DFT results

* gaseous NF2Br, name: bromodifluoroamine: ωB97X-D3(BJ) N-F distance (center to ligand) 1.376 Å, N-Br distance 1.913 Å, Br-N-F angle 105 degrees, F-N-F angle 102 degrees
* gaseous NFCl⁺, singlet, cation of: chlorofluoronitrogen: ωB97X-D3(BJ) N-F distance 1.274 Å, N-Cl distance 1.575 Å, Cl-N-F angle 112 degrees